* NiAl (nickel monoaluminide) in Pm-3m, zirconium diffusion by exchange with a vacancy, on the Al sublattice, in a pair with one Al vacancy: optB86b-vdW on r2SCAN geometries (remark: not checked against measurements) vacancy–solute binding energy, positive for attraction 0.51 eV
* TiSi2 (titanium disilicide) in Fddd, gold diffusion by exchange with a vacancy, substituting for Si, as a complex with a vacant Si site, axes ordered a < b < c: r2SCAN (remark: not checked against measurements) vacancy–solute binding energy, positive for attraction 0.92 eV
* AlTiN2 in I41/amd, platinum diffusion by exchange with a vacancy, ordered compound, not a random alloy, X_N–V_N pair (X = migrating atom): RPBE on r2SCAN geometries (remark: not checked against measurements) vacancy–solute binding energy, positive for attraction 1.11 eV
* TiB2 (titanium diboride) in P6/mmm, silicon diffusion by exchange with a vacancy, on the Ti sublattice, in a pair with one Ti vacancy: r2SCAN (remark: not checked against measurements; may not be converged with the cell's size) vacancy–solute binding energy, positive for attraction 0.75 eV
* Ta2N (tantalum heminitride) in P-31m, lithium diffusion by exchange with a vacancy, on the Ta sublattice, in a pair with one Ta vacancy: RPBE on r2SCAN geometries (remark: not checked against measurements) vacancy–solute binding energy, positive for attraction 0.23 eV
* WSi2 (tungsten silicide) in I4/mmm, tin diffusion by exchange with a vacancy, on the Si sublattice, in a pair with one Si vacancy: optB86b-vdW on r2SCAN geometries (remark: not checked against measurements; may not be converged with the cell's size) vacancy–solute binding energy, positive for attraction 0.50 eV
* TiN (titanium mononitride) in Fm-3m, cobalt diffusion by exchange with a vacancy, on the Ti sublattice, in a pair with one Ti vacancy: r2SCAN (remark: not checked against measurements) vacancy–solute binding energy, positive for attraction 0.03 eV
* MoSi2 (moly disilicide) in I4/mmm, nickel diffusion by exchange with a vacancy, on the Si sublattice, in a pair with one Si vacancy: RPBE on r2SCAN geometries (remark: not checked against measurements; may not be converged with the cell's size) vacancy–solute binding energy, positive for attraction -0.45 eV